DFT results

According to DFT-PBE, AlGa2N3 (No. 156) (+1.5% (0001) biaxial strain) has an out-of-plane strain ε⊥ for the (0001) orientation of -0.712 %.
At the DFT (LDA) level, ordered Ge0.125Si0.875 (No. 160) (+1% (0001) biaxial strain) shows an out-of-plane strain ε⊥ for the (0001) orientation of -0.453 %.